Calculated properties

compound	symmetry	case	functional	remark	highest optical phonon frequency at Γ [1/cm]
CaCsSb	No. 129	-	PBEsol	without LO-TO splitting	193
Ga3Al2AsSb4	Imm2	-	r2SCAN	without LO-TO splitting	346
MoNiRh	No. 194	on the lattice of TaRhNi	PET-OMat-S (machine-learned potential)	without LO-TO splitting	219
CdSiP2	I-42d	+1% uniaxial strain along [100]	r2SCAN	without LO-TO splitting	477